DFT results

| Crystal | System | Method | Remark | Electron injection barrier at the electrode from which the polarization points away [eV] | Electron barrier height for polarization directed toward the interface [eV] | Hole SBH at the interface on the tail side of the polarization vector [eV] | Schottky barrier for holes ΦBp (P toward the contact) [eV] |
|---|---|---|---|---|---|---|---|
| TiC/AlN/TiC stack in short circuit ((0001)-oriented wurtzite film, C-terminated (111) electrodes) | thickness 8 cation planes, B1-TiC strained in plane to the ferroelectric, atomically sharp interfaces, monodomain | self-consistent HSE06 on r2SCAN+rVV10 geometries | the same calculation in HSE06 missed its lab check; a hybrid is unreliable in the metal | 1.63 | 4.56 | 4.10 | 1.18 |